| crystal | case | functional | remark | result |
|---|---|---|---|---|
| m-HfO2(-111) bearing 2.3 nm⁻² terminal and 2.3 nm⁻² bridging OH, then with F substituted for OH at 3.1 nm⁻² | recoil ejection of HfF from the surface, one trajectory at a recoil energy of 22.49 eV, collective outward-normal kick to HfF including bridging ligands, 6 Hf-O and 1 F-Hf surface bonds, Hf 2.66 Å below the highest atom, 1.31 nm² cell, 0 K, departing species defined as the kicked atoms and any ligands hanging on them, excluding any that split off | r²SCAN molecular dynamics | may be off, as the trajectory didn't conserve energy well | magnetic moment within the departing fragment's atomic spheres at 11.8 fs 0.00 μB; magnetic moment within the departing fragment's atomic spheres at 23.8 fs 0.00 μB; magnetic moment within the departing fragment's atomic spheres at 35.8 fs 0.00 μB; magnetic moment within the departing fragment's atomic spheres at 49.3 fs 0.00 μB; magnetic moment within the departing fragment's atomic spheres at 65.8 fs 0.00 μB; magnetic moment within the departing fragment's atomic spheres at 82.3 fs 0.00 μB |
| rutile-phase TiO2 containing 1 Zn and 2 Sb in place of Ti atoms per 16 formula units | lowest-energy configuration in the search, zero-stress geometry, symmetry P1, a ≤ b along the parent rutile axes | PBEsol on r²SCAN+rVV10 geometries | not checked against measurements; the rutile cell can't hold a distortion that may lower it; its symmetry isn't settled | average BEC of Ti along a 5.91 e; average Ti Born charge Z* parallel to b 5.92 e; average c-axis Born charge of titanium 7.37 e; average BEC of Sb along a 5.69 e; average Sb Born charge Z* parallel to b 5.69 e; average c-axis Born charge of antimony 5.40 e |